DFT results

We ran r2SCAN meta-GGA on a neutral O vacancy in Ni3Ta7O20 (Cmmm) (O-rich) and found that its defect formation energy is 5.27 eV. We ran r2SCAN meta-GGA on HfTa<sub>3</sub>C<sub>4</sub> (Pm-3m) and found that its density is 14.02 g/cm³, its energy above competing phases is 11 meV/atom, its cohesive energy is 8.39 eV/atom and its states at Fermi level is 0.27 per eV per atom. We ran r2SCAN+rVV10 on Sb<sub>2</sub>SiSe<sub>4</sub> (P4<sub>2</sub>/m) and found that its calculated band gap is 1.81 eV. When TaWSe<sub>4</sub> (P3m1) is calculated with r2SCAN+D4, the shear modulus is 30 GPa and the Young's modulus is 73 GPa. We ran r2SCAN meta-GGA on cubic Lu<sub>2</sub>O<sub>3</sub> and found that its energy of formation is -3.86 eV/atom. In experiments on it, the formation enthalpy is -449.8 kcal/mol (298 K). When ScGe<sub>2</sub> (Fddd) is calculated with r2SCAN meta-GGA, the bulk modulus is 89 GPa. When BaCa<sub>2</sub>H<sub>5</sub>F (P321) is calculated with r2SCAN meta-GGA, the calculated band gap is 3.82 eV. When BaLa<sub>9</sub>As<sub>8</sub>SeS (Cm) is calculated with r2SCAN+rVV10, the density is 5.89 g/cm³, the energy above competing phases is 17 meV/atom, the cohesive energy is 5.48 eV/atom and the states at Fermi level is 0.17 per eV per atom.